Computed values

Q: What does DFT (r2SCAN) give for BeHfTe (P4/nmm, tetragonal)?
A: The magnetic moment is 0.0 μB per atom.

Task: estimate the DFT (r2SCAN) result for Ta2NiRhB2 (011) (Pmn2_1, orthorhombic) (spin-unpolarized).
Answer: surface energy per unit area 3.0 J/m2

Task: estimate the DFT (r2SCAN) result for Mg4Ta6Mo6InGeC9 (Cm).
Answer: mass per unit volume 9.09 g/cm3, E_coh 6.39 eV/atom and DOS at the Fermi level 0.32 per eV per atom

Task: estimate the r2SCAN+rVV10 result for GaSbO4 (P-42_1m, tetragonal).
Answer: mean atomic volume 11 Å³ per atom

Task: estimate the DFT (r2SCAN) result for Sc2(CN2)3 (Pm, monoclinic).
Answer: magnetic moment 0.0 μB per atom

Task: estimate the DFT (r2SCAN) result for Sc3ThZrCN4 (Cm).
Answer: enthalpy of formation -1.7 eV/atom

Task: estimate the DD-r2SCANH with spin-orbit coupling result for Li3YB2N4 (P-3m1).
Answer: DD-r2SCANH minimum direct gap minus fundamental gap 0.00 eV

Task: estimate the DFT (PBEsol) result for Ti5Ta (P6/mmm, hexagonal).
Answer: magnetic moment 0.0 μB per atom

Q: What does hybrid DFT (HSE06) give for BaZr4N6 (Cmcm, orthorhombic)?
A: The computed bandgap is 1.3 eV.

Q: What does DFT (r2SCAN) give for CoGa5(BO3)6 (P-1)?
A: The mass per unit volume is 4.98 g/cm3, the E_hull (compound itself excluded from the hull) is 13 meV/atom and the E_coh is 5.84 eV/atom.

Task: estimate the DFT (r2SCAN) result for Na2SrV4O12 (P4/nbm, tetragonal).
Answer: mass per unit volume 3.17 g/cm3, E_hull (compound itself excluded from the hull) -9 meV/atom and E_coh 5.65 eV/atom

Task: estimate the r2SCAN+rVV10 result for PbSn7Te8 (Pmmm, orthorhombic).
Answer: enthalpy of formation -0.3 eV/atom

Task: estimate the DFT (PBEsol) result for Ir3PtP2 (I4_1md, tetragonal).
Answer: modulus of elasticity in shear 99 GPa and elastic modulus (E) 268 GPa

Q: What does r2SCAN+rVV10 give for BeGa2O4 (121) (Pnma, orthorhombic)?
A: The surface energy per unit area is 1.8 J/m2.

Task: estimate the r2SCAN+rVV10 result for Nb3W2Si3C (C2/m, monoclinic).
Answer: modulus of elasticity in shear 127 GPa and elastic modulus (E) 324 GPa

Task: estimate the r2SCAN+rVV10 result for Li2MgCl4 (P4122).
Answer: computed bandgap 6.6 eV